Computed values

Q: What does DFT-PBE give for Ti2P2As3I3 (Cm) (+3% uniaxial strain along [010])?
A: The density of states within about 0.2 eV of the Fermi level is 0.485 states/eV per atom.

Q: What does PBE+D3(BJ) give for AlB5N3P3 (Amm2) (P = 6 GPa)?
A: The lattice constant a is 5.778 Å, the lattice constant b is 2.763 Å, the lattice constant c is 16.04 Å, the density is 2.801 g/cm³, the mean distance to the nearest neighbour is 1.607 Å and the shortest distance from P to its first shell of neighbours is 1.749 Å.

Q: What does DFT-PBEsol give for Br2CdCsI (P4/mmm)?
A: The theoretical smallest direct gap is 0.577 eV.

Q: What does DFT-r2SCAN give for BaCdOS (Cmcm)?
A: The mean electron effective mass is 0.26 m_e.

Q: What does DFT (LDA) give for GaIn2 (Cmmm)?
A: The density of states within about 0.4 eV of the Fermi level is 0.412 states/eV per atom and the energy relative to the Fmmm order is 12.28 meV/atom.

Q: What does DFT-r2SCAN give for Rb4KFe3O6 (I-42d)?
A: The largest spin moment on one atom is 3.840 μB.

Task: estimate the DFT-PBEsol result for MoN2Ru (P3m1) (P = 20 GPa).
Answer: volume 9.3 Å³/atom

Task: estimate the DFT-r2SCAN result for ordered In0.5Sc0.5N (P-4m2) (+0.5% biaxial strain parallel to (001)).
Answer: theoretical smallest direct gap 2.319 eV

Q: What does SevenNet-0 (machine-learned potential) give for C2SiTi (P3m1)?
A: The shear modulus (Hill average) is 51.45 GPa, the Young's modulus (Hill average) is 143.0 GPa, the elastic constant C11 is 313.4 GPa, the elastic constant C12 is 158.4 GPa, the elastic constant C13 is 164.8 GPa and the elastic constant C33 is 350.6 GPa.

Q: What does MACE-MPA-0 (machine-learned potential) give for bismuth antimonide (R3m)?
A: The bulk modulus is 33 GPa.

Task: estimate the PBE+D3(BJ) result for ordered Ba0.5Sr0.5O10 (P422) (-1% [110] uniaxial strain).
Answer: volume 13.5 Å³/atom

Q: What does PET-OMAD-S (machine-learned potential) give for AlN6Sc5 (P31m)?
A: The lowest optical phonon at the zone centre (negative if imaginary) is 141.9 cm⁻¹.